Calculated properties

crystal & space group & case & functional & remark & surface energy [J/m²] & lab value \\
\hline
hexagonal lanthanum(III) oxide(0001) surface & P-3m1 & film 6.2 angstroms in thickness & vdW-DF2 & - & 0.83 & - \\
AlN (aluminum nitride) & F-43m & (110) facet, film 4.7 angstroms in thickness & MEAM (force field) & - & 1.80 & - \\
ordered In0.6Ga0.4P0.6As0.4(100) surface & Imm2 & film 8.3 angstroms in thickness & PET-OMAD-S (machine-learned potential) & - & 0.64 & - \\
Sr2OS(11-20) surface & R-3m & film 4.0 angstroms in thickness & PET-MAD-S 1.6+D3(BJ) (machine-learned potential) & - & 0.76 & - \\
Zr4AuP(101) surface & P4/mcc & film 8.3 angstroms in thickness & PBEsol & - & 1.80 & - \\
TiTaGe2Si2(110) surface & F222 & film 8.5 angstroms in thickness & MACE-MPA-0 (machine-learned potential) & - & 2.02 & - \\
monoclinic zirconium oxide(001) surface & - & film 7.8 angstroms in thickness & PBE & doubtful: it includes the strain energy of another functional's geometry & 1.13 & ZrO2 (monoclinic, P21/c): mean surface energy 2.9 J/m² (surface enthalpy, hydrated surface, averaged over facets, calorimetry on nanoparticles) \\
CdMnS2 & R3m & (11-20) surface, 6.1 Å film & PET-OMat-S (machine-learned potential) & not the ground state & 0.43 & - \\
brookite titania(010) surface & Pbca & film 4.6 angstroms in thickness & SevenNet-l3i5 (machine-learned potential) & - & 0.58 & TiO2 (brookite, Pbca): mean surface energy 1 J/m² (calorimetry) \\
cubic Ag2O & Pn-3m & (111) surface, 11.1 Å film & revTPSS & doubtful: it includes the strain energy of another functional's geometry & 0.54 & - \\
alpha-PbO2-type stannic oxide(001) surface & - & film 10.6 angstroms in thickness & MACE-MPA-0 (machine-learned potential) & - & 1.39 & - \\
GaAlSbBi & R3m & (11-20) surface, 9.0 Å film & PBE & - & 0.39 & - \\